{"compound": "Ga₄B₂N₃P₃", "space_group": "P3m1", "system": "1.5 GPa", "method": "rev-vdW-DF2", "change in volume [%]": -1.840}
{"compound": "Ge₃Ga₂Se₆", "space_group": "R3m", "method": "rev-vdW-DF2", "computed band gap [eV]": 0.0}
{"compound": "ordered Sn₀.₁₂₅Ge₀.₁₂₅Si₀.₇₅", "space_group": "R3m", "method": "DFT (PBE)", "volume [Å³ per atom]": 22}
{"compound": "ordered In₀.₅Ga₀.₂₅Al₀.₂₅N", "space_group": "Cm", "method": "DFT (PBEsol)", "mean electron effective mass [electron masses]": 0.12}
{"compound": "ScGaO₃", "space_group": "R32", "method": "DFT (r2SCAN)", "mean electron effective mass [electron masses]": 0.48}
{"compound": "ordered InP₀.₁₂₅As₀.₈₇₅", "space_group": "I4̄2m", "system": "(110) in-plane biaxial strain of -0.75%", "method": "MACE-MPA-0 (machine-learned potential)", "volume [Å³ per atom]": 29}
{"compound": "RuNiGe4", "space_group": "R-3m", "system": "+2% biaxial strain in the (11-20) plane", "method": "DFT (PBEsol)", "strain normal to the (11-20) plane [%]": -2.809}
{"compound": "ordered Sc₀.₂₅In₀.₂₅Al₀.₅N", "space_group": "P4/mmm", "method": "PET-OMat-S (machine-learned potential)", "bulk modulus [GPa]": 204}
{"compound": "ZnSnO3", "space_group": "R3m", "system": "+1.2% biaxial strain in the (0001) plane", "method": "r2SCAN+rVV10", "energy relative to the unstrained cell [meV/atom]": 2.284, "mean in-plane stress, positive in tension [GPa]": 2.759}
{"compound": "trigonal tellurium", "space_group": "P3₁21", "system": "(0001) in-plane biaxial strain of -2.4%", "method": "PET-OMat-S+D3(BJ) (machine-learned potential)", "lowest optical phonon at the zone centre (negative if imaginary) [cm⁻¹]": 75.29}
{"compound": "ZrSnGe₄Si₂O₁₆", "space_group": "Cm", "system": "uniaxial [001] strain of -2.4%, laterally clamped", "method": "DFT (PBEsol)", "mean electron effective mass [electron masses]": 0.33}
{"compound": "ordered SrHf₀.₅Zr₀.₅O₃", "space_group": "Pmm2", "system": "9 GPa", "method": "optB88-vdW", "remark": "doubtful", "mean electron effective mass [electron masses]": 0.49}